MgTl2Cl4 [C2/m] was studied in PET-MAD-S 1.6 (machine-learned potential), where its bulk modulus equals 19 GPa.
Neutral antisite Ag on the Li sublattice in AgRaLiAs2 [I-4m2] (pure-element reservoirs, 25-atom supercell) was studied in PET-MAD-S 1.6 (machine-learned potential), where its formation energy E_f equals 1.3 eV.
In substituting for Ag in Ag2LaMg [P63/mmc] (1 out of 16) was studied in DFT (r2SCAN), where its electronic density of states near the Fermi level (within about 0.4 eV) equals 0.671 states/eV per atom.
The (11-20) surface of MgInVCl6 [P312] (9.5 Å film) was studied in DFT (r2SCAN), where its VBM depth below vacuum equals 6.3 eV.
PtV3Zr2 [P63/mmc] was studied in HSE12, where its electronic density of states near the Fermi level (within about 0.4 eV) equals 0.496 states/eV per atom.
Within SG4, the (10-11) face of InPd6La2 [P-3m1] (film 3.9 angstroms in thickness) is found to have a WF of 3.0 eV.
Within DFT (PBEsol), GaNi2Ca [P63/mmc] (remark: without LO-TO splitting) is found to have an ω_max(Γ) of 276 1/cm.
Cd5Zn3SeTe7 [Pmm2] was studied in TASK, where its theoretical E_gap equals 1.9 eV.
The (11-20) face of InAg2Au [P-3m1] (film 9.1 angstroms in thickness) was studied in HSEsol, where its electronic density of states near the Fermi level (within about 0.2 eV) equals 0.286 states/eV per atom.
The (110) surface of Ta3As [I-4] (14.5 Å film) was studied in hybrid DFT (HSE06) (remark: doubtful: it includes the strain energy of another functional's geometry), where its surface energy equals 2.0 J/m2.
Cu2Mn2N [P4/mmm] was studied in MS1, where its magnetic moment equals 1.3 μB/atom.
Within hybrid DFT (HSE06), Ta3Pd2 [I4/mmm] is found to have an electronic density of states near the Fermi level (within about 0.4 eV) of 0.530 states/eV per atom, an arithmetic mean of the Voigt and Reuss shear moduli of 67.98 GPa, a Young's modulus (Voigt–Reuss–Hill average) of 184.2 GPa, a second-order elastic constant C11 of 264.5 GPa, a second-order elastic constant C12 of 223.8 GPa and a second-order elastic constant C13 of 170.1 GPa.
NbTaSc2O8 [I-4] was studied in DFT (PBEsol) (remark: doubtful: the cell and its end members may not have kept one structure), where its energy relative to the composition-weighted average of ScNbO4 and ScTaO4 in their I41/a forms equals 0.262 meV/atom.
Te substituting for Ge in thortveitite-type indium digermanate (1 out of 6) was studied in hybrid DFT (HSE06), where its substitutional energy equals 3.9 eV.
Within DFT (r2SCAN), the (001) surface of Mg2SiO4 [Fddd] (10.8 Å film) is found to have a surface energy of 1.3 J/m2.
Within BEEF-vdW, GaPdCoTi [I-4m2] is found to have an electronic density of states near the Fermi level (within about 0.4 eV) of 0.643 states/eV per atom.
Neutral antisite Ru on the Hf sublattice (site 2 of 3) in Ru6ZrHf5 [Cmmm] (pure-element reservoirs, 36-atom supercell) was studied in MACE-MPA-0 (machine-learned potential), where its formation energy E_f equals 2.9 eV.
Within DFT (PBEsol), Mn substituting for Rh in Bi2Rh3S2 [R-3m] (1 out of 12) is found to have an electronic density of states near the Fermi level (within about 0.4 eV) of 0.511 states/eV per atom, a near-E_F spin polarization of -3.46 % and a maximum spin magnetic moment on a single atom of 2.940 μB.
Within PBEsol+SOC, the (110) face of cubic SnNi2U (film 4.5 angstroms in thickness) is found to have a magnetic moment of 0.4 μB/atom.
PdNiSi [P-62m] was studied in DFT (r2SCAN), where its second-order elastic constant C44 equals 98.98 GPa, its ν (Hill average) equals 0.393, its polycrystalline longitudinal elastic wave velocity v_l equals 5.418 km s⁻¹, its S-wave velocity of the polycrystalline material equals 2.276 km s⁻¹ and its Θ_D (elastic) equals 329.4 K.
Within MACE-MPA-0 (machine-learned potential), Sn substituting for In in LaInAl [P31m] (1 in 9) is found to have a substitutional energy of -0.3 eV.
Within hybrid DFT (HSE06), the (110) surface of Ti4CuZn [P4/mmm] (6.2 Å film) (remark: doubtful: it includes the strain energy of another functional's geometry) is found to have a surface energy of 2.2 J/m2.
Within hybrid DFT (HSE06), a neutral Ga-on-Sb antisite (next to 1 Ga and 3 In) in In3Ga3As4Sb2 [Pm] (24-atom cell, from the pure elements) (remark: doubtful: it includes the strain energy of another functional's geometry) is found to have a formation energy E_f of 1.3 eV.
Within PET-MAD-S 1.6+D3(BJ) (machine-learned potential), the (101) face of Rb2TeBr4I2 [I4/m] (film 6.4 angstroms in thickness) is found to have a surface energy of 0.1 J/m2.